At the HSE06 on r2SCAN geometries level, an O atom (bonded to 1 In and 2 Zn; 3.59 Å from the defect) at interstitial H (charge -1; as H on metal; nearest metals Zn at 1.6 Å, In at 1.9 Å, Zn at 2.7 Å, Zn at 2.8 Å and Zn at 2.8 Å) in amorphous ternary oxide containing indium and zinc in a mole ratio of 1 to 2 (remark: such values missed their lab check; a learned potential made the glass; the structure isn't a minimum in HSE06; usually not the lowest form at this charge; the sign means little, as η is near 1) shows a NQCC C_Q for ¹⁷O of -2.05 MHz.

According to scalar-relativistic MP2, a system of two uncharged Na atoms in free space (classical trajectories on the repulsive branch of the lowest potential curve found, at the stated c.m. energy) (remark: not checked against measurements) has a diffusion cross section at 100 eV of 2.30 Å², a diffusion cross section at 300 eV of 1.17 Å², a diffusion cross section at 1000 eV of 0.468 Å² and a diffusion cross section at 3000 eV of 0.186 Å².

At the r2SCAN+rVV10 level, the ligand transfer F* + SiHCl(CH3)2 → Cl* + SiHF(CH3)2, which hands Cl to a top Hf atom (originally bonded to 5 F and 3 O) on F-terminated m-HfO₂(1̄11) (18.3 F nm⁻²) (1.31 nm² supercell) (remark: this method missed its lab check on barriers; a lower path may exist; includes a rearrangement after desorption; the starting site has a lower form; the surface is metastable, as it has a lower form) shows an overall barrier including desorption (largest rise from any state to a later one) of 1.68 eV.

According to r2SCAN-D4//ωB97X-D3(BJ), the gas-phase dissociative ionization e⁻ + GaCl(NEtMe) → Ga(NEtMe)⁺ + Cl + 2 e⁻ (remark: not checked against measurements) has a thermochemical threshold at 0 K of 9.91 eV.

According to r2SCAN, an O atom (bonded to 2 Ga and 1 Zn; 3.14 Å from the defect) at an O vacancy holding one H (charge -1; as H on metal; the missing O was bonded to 1 In, 1 Ga and 1 Zn; nearest metals In at 1.7 Å, Ga at 1.8 Å, Zn at 2.1 Å, Zn at 2.8 Å and Ga at 3.1 Å) in amorphous InGaZnO4 (cooled at 3 K/ps) (remark: such values missed their lab check; a learned potential made the glass; metals trap two of the electrons, and in HSE06 such forms are almost never as stable as charge +1) has a NQCC C_Q for ¹⁷O of -4.60 MHz and a quadrupole asymmetry parameter η of 0.52.

At the HISS level, a Hg-on-Si substitution (Hg_Si) in beta-trisilicon tetranitride (spin state with total moment 2 μB for defect charge 0 and 1 μB for defect charge -1) shows a generalised configuration coordinate offset ΔQ between the 0 and -1 charge states of 3.16 amu^½ Å and a largest atom displacement on changing charge state, 0/-1 of 0.20 Å.

At the PBEsol level, AgCd intermetallic (Pm3̄m) (remark: not checked against measurements; the lattice has imaginary phonons at 295 K in one or more functionals) shows a total Fermi surface area, summed over both spins of 34.3 Å⁻², a mean Fermi velocity vF of 15.5 ×10⁵ m/s and a DOS at EF of 0.252 states/(eV atom).

According to r2SCAN+rVV10, wurtzite ZnO doped with 33.3% Be on the cation sites (relaxed lattice parameters and positions (zero stress), one Zn₃₂Be₁₆O₄₈ SQS, no configurational averaging) (remark: not checked against measurements) has a thickness coupling coefficient kt² of 4.6 %.

According to RPBE ΔSCF on r2SCAN+rVV10 geometries, a surface Mo atom (bonded to O, H and 10 Mo; 1.1 Å below the adsorbate-free surface's top heavy atom) beside intact adsorbed B2H6 on Mo(110) slab with a p(2×1) array of O adatoms in threefold-coordinated hollows (½ monolayer) (adsorption density 0.89 nm⁻²) (remark: its lab check passed, but had no case like this; at best metastable, as a reacted form is lower) has a Mo 3d5/2 binding energy (referenced to the Fermi level, calibrated to one measured line) of 228.01 eV and a Mo 3d5/2 core-level shift with respect to the substrate line of 0.11 eV.

According to ωB97M-V//r2SCAN+rVV10, the reaction O-H* + O-HfCl3* → (O)2HfCl2* + HCl (later ligand exchange; following O-H* + HfCl4 → O-HfCl3* + HCl; the grafted Hf is bonded to one O and two OH of the surface) on hydroxylated h-La₂O₃(0001) with 10.0 OH/nm² (1.20 nm² supercell) (remark: not checked against measurements) has a reaction energy to the separated products of 2.31 eV, a ΔEr at the best site identified, products at infinite separation of 1.84 eV, a reaction energy to the adsorbed products, before desorption of 1.86 eV and a product desorption energy of 0.44 eV.

According to LDA, BaSnO₃ in its perovskite form (epitaxial (110) film, 0% in-plane biaxial strain, C2/m symmetry) (remark: not checked against measurements; its symmetry isn't settled) has a deformation energy vs. the unstressed lattice of 0.0 meV per formula unit and a mean biaxial stress (negative if compressive) of 0.0 GPa.

According to HSE06 on r2SCAN geometries, an O atom (bonded to 1 In and 3 Ga at 1.86 to 2.24 Å) in a-In–Ga–Zn–O with cation ratio In:Ga:Zn = 2:1:2 (defect-free, melt-quenched sample 2) (remark: such values missed their lab check; a learned potential made the glass) has a NQCC C_Q for ¹⁷O of -2.03 MHz.

At the LAK on r2SCAN geometries level, an O atom (neighbours Ga at 1.84 Å (which has 4 O), Zn at 1.92 Å (2 O), Zn at 2.08 Å (5 O), Zn at 2.18 Å (4 O); 3.16 Å from the defect) at an O vacancy holding two H (charge 0; as two H on metals; the missing O was bonded to 1 In and 2 Zn; nearest metals Zn at 2.2 Å, In at 2.2 Å, Zn at 2.4 Å, In at 2.9 Å and Zn at 3.2 Å) in a-In–Ga–Zn–O with cation ratio In:Ga:Zn = 2:1:3 (remark: such values missed their lab check; a learned potential made the glass) shows a NQCC C_Q for ¹⁷O of 3.21 MHz and a quadrupole asymmetry parameter η of 0.24.

At the HISS level, one extra H2O molecule (intact or dissociated into two OH groups) in amorphous In-Ga-Zn-O (In:Ga:Zn = 2:1:1) (at a site beside a void where it rests at charge 0 as two hydroxyls, with O bonded to Zn at 1.97 Å, Zn at 2.04 Å, Ga at 2.08 Å, and O bonded to Zn at 2.01 Å, In at 2.23 Å, In at 2.35 Å, Fermi level at the conduction band minimum, against water vapour) (remark: a learned potential made the glass; not checked against measurements, and a related check on crystals missed; without dispersion; one site in one model; includes a lasting rearrangement of the glass) shows a formation energy at charge 0 of -0.86 eV.

According to rev-vdW-DF2, BN adsorbed on the Ru(101̄5) surface has a sum of net atomic Bader charges over the adsorbate of -0.65 e, a ΔΦ_ads at an area of 1.35 nm² per adsorbate of 0.12 eV and a harmonic ν_max of the adsorbate of 1130 cm-1.

At the r2SCAN level, HfO₂:Ba (Pca2₁, 3.12% cation-site substitution, 1.56% of O sites vacant for charge balance) (single-domain (111) epitaxial film at -2% in-plane biaxial strain, single Hf₃₁BaO₆₃ SQS, 1 ∥ long axis, 3 ∥ polarization defined relative to the fluorite phase) (remark: not checked against measurements) shows a stiffness coefficient C44 of 96 GPa, a stiffness coefficient C55 of 95 GPa and a stiffness coefficient C66 of 132 GPa.